Calculated properties

| formula | space group | theory | heat of formation [eV atom⁻¹] | expt. |
|---|---|---|---|---|
| orthorhombic Fe3B4 | #71 | r2SCAN | -0.16 | - |
| hexagonal CrN2 | #194 | r2SCAN | -0.34 | - |
| FeB-type TiSi | - | r2SCAN | -0.80 | formation enthalpy = -39.2 kcal/mol (orthorhombic) |
| orthorhombic Mn3Ga2Al | #65 | r2SCAN | -0.27 | - |
| monoclinic Cd3Te2S | #9 | HSE06 | -0.63 | - |
| hexagonal BaSnSi3O9 | #188 | r2SCANh | -2.91 | - |
| Ca7Sb3O2 | I4/mmm | vdW-DF-cx | -1.74 | - |
| rhombohedral SnGe7Te8 | #160 | r2SCAN+rVV10 | -0.07 | - |
| rhombohedral Pr2Th3 | #166 | rev-vdW-DF2 | 0.02 | - |
| hexagonal SrTa2N3 | #193 | r2SCAN | -1.07 | - |
| orthorhombic Ti2NiB2 | #65 | r2SCAN+rVV10 | -0.81 | - |
| tetragonal Pt4B | #129 | r2SCAN | -0.13 | - |
| tetragonal NbMo2O6 | #136 | r2SCAN | -2.30 | - |
| TcFe5 | P4/mmm | r2SCAN | 0.02 | - |
| double perovskite Ba2MnWO6 | Fm-3m | r2SCAN+U | -2.79 | - |
| PbTaF7 | P21/m | PBE0 | -3.12 | - |